First-principles data

| Compound | Space group | Functional | Result |
|---|---|---|---|
| Zr2V3Ru | P63/mmc | DFT-r2SCAN | states at the Fermi level per eV per atom of its element (Zr 4d) 0.37; states at the Fermi level per eV per atom of its element (V 3d) 0.96; states at the Fermi level per eV per atom of its element (Ru 4d) 0.17 |
| Ca2Ir5Ga4 | Fmmm | DFT-r2SCAN | states at the Fermi level per eV per atom of its element (Ca 3d) 0.21; states at the Fermi level per eV per atom of its element (Ir 5d) 0.84; states at the Fermi level per eV per atom of its element (Ga 4s) 0.052; states at the Fermi level per eV per atom of its element (Ga 4p) 0.44 |
| TiNbSb | I4/mmm | DFT-r2SCAN | states at the Fermi level per eV per atom of its element (Ti 3d) 1.11; states at the Fermi level per eV per atom of its element (Nb 4d) 0.48; states at the Fermi level per eV per atom of its element (Sb 5s) 0.010; states at the Fermi level per eV per atom of its element (Sb 5p) 0.11 |
| La2GeS | I41/amd | r²SCAN+rVV10 | states at the Fermi level per eV per atom of its element (La 5d) 0.17; states at the Fermi level per eV per atom of its element (La 4f) 0.042; states at the Fermi level per eV per atom of its element (Ge 4s) 0.001; states at the Fermi level per eV per atom of its element (Ge 4p) 0.36; states at the Fermi level per eV per atom of its element (S 3p) 0.024 |